Compound & Case & Functional & Remark & Th–V pair migration energy along [$\bar{1}$01] (Ir sites) [eV] & Th–V pair migration energy along [1$\bar{2}$1] (Ir sites) [eV] & Th interstitial(cy) migration barrier along [$\bar{1}$01] [eV] & Th interstitial(cy) migration barrier along [1$\bar{2}$1] [eV] \\
\hline
Th diffusion along the coincidence interface of Ir(111) with two sheets of graphene & 13 surface cells on 16 of graphene, rotated 13.9°, with graphene strained by -0.5% and -0.5% & r2SCAN+rVV10 & the same calculation in r2SCAN missed its lab check; an idealized interface & 2.37 & 2.37 & 2.84 & 2.84 \\